Simulation summary

| crystal | space group | theory | ΔH_f [eV atom⁻¹] |
|---|---|---|---|
| Ca2Cu2In | #127 | DFT-PBE | -0.2 |